Simulation summary

Pb₂Pd₆Sc [#189] / r2SCAN / volume: 17.7 Å³/atom
MoV₁₁ [#71] / r2SCAN / volume: 13.4 Å³/atom